Simulation summary

* pyrite-type PdSb2(001) slab, 9.7-Å-thick slab: rev-vdW-DF2 (remark: doubtful: it includes the strain energy of another functional's geometry) surface energy per unit area 0.83 J m⁻²
* TaGa3 (space group I4/mmm), (100) surface, 9.5 Å film: PBEsol surface energy per unit area 1.68 J m⁻²
* Cd3Hg3S3TeSe2(10-10) slab (space group P31m, trigonal), 12.8-Å-thick slab: PBE (remark: doubtful: it includes the strain energy of another functional's geometry) surface energy per unit area 0.16 J m⁻²
* CoNiGeSi(010) slab (space group Pmc21, orthorhombic), 5.8-Å-thick slab: r2SCAN surface energy per unit area 2.30 J m⁻²